DFT results

1. LaSc₂InN₄ in P4/mmm: PET-MAD-S 1.6 (machine-learned potential) bulk modulus 164 GPa
2. In₄P₃Sb in Pmm2: PET-MAD-S 1.6 (machine-learned potential) bulk modulus 58 GPa
3. Hf₃TiGe₂ in Fmm2: PBEsol bulk modulus 140 GPa
4. Mg₂Cd₅Te₇ in Imm2: PBEsol bulk modulus 40 GPa
5. CdZn₃SeTe₃ in R3m: PET-OMAD-S (machine-learned potential) bulk modulus 49 GPa
6. TiTaMo₂ in F4̄3m: PET-OMat-S (machine-learned potential) bulk modulus 193 GPa
7. VAsO5 in P4/nmm: PET-OMat-S+D3(BJ) (machine-learned potential) bulk modulus 60 GPa
8. CrGe4 in Im-3m: MACE-MPA-0 (machine-learned potential) bulk modulus 82 GPa
9. Ba3SrAg4P2As2 in Cm: PET-OMat-S (machine-learned potential) bulk modulus 48 GPa
10. LaH2I in R-3m: vdW-DF-cx bulk modulus 32 GPa
11. ScTaO₄ in Cmmm: HISS bulk modulus 220 GPa
12. Ca₃InO in Pm3̄m: PET-OMAD-S (machine-learned potential) bulk modulus 52 GPa
13. KNa2Au3As2 in R-3m: SG4 bulk modulus 34 GPa
14. Mg3BeS2Se2 in R3m: PET-MAD-S 1.6 (machine-learned potential) bulk modulus 56 GPa
15. YMgPt₂Sb₂ in P4̄m2: PBEsol bulk modulus 105 GPa
16. In₂AlGaAs₂Sb₂ in Pm: PBEsol bulk modulus 53 GPa
17. LiTaOsGe in F4̄3m: PBEsol bulk modulus 204 GPa
18. ScPd2Ag in P4/mmm: PET-OMat-S (machine-learned potential) bulk modulus 127 GPa
19. MgZn₄S₅ in I4̄m2: PBEsol bulk modulus 74 GPa
20. Hg₃Zn₃S₂Te₄ in P3m1: MACE-MPA-0 (machine-learned potential) bulk modulus 42 GPa
21. CsK₃Se₂ in P4̄m2: PET-MAD-S 1.6 (machine-learned potential) bulk modulus 16 GPa
22. Ir₂Ni₄In₂BC in I4/mmm: MACE-MPA-0 (machine-learned potential) bulk modulus 172 GPa
23. Cu2ZnGeS3Te in Cm: HISS+SOC bulk modulus 72 GPa
24. MgGeAsP in I2₁2₁2₁: PBEsol bulk modulus 62 GPa